Computed values

| formula | space group | case | method | result |
|---|---|---|---|---|
| La3ZnGaSe7 | P63 | La on Ga's site | r2SCAN+rVV10 with HSE06 band edges | number of unpaired spins in charge state +1 1; number of unpaired spins in charge state 0 0.00; number of unpaired spins in charge state -2 0.00 |
| CrTeCl | P3m1, #156 | - | r2SCAN+rVV10 | E_exf per unit area 16.2 meV/Å^2; energy per atom required to isolate a layer from the bulk 64 meV/atom; vacuum level difference between the two sides of the monolayer 0.07 eV |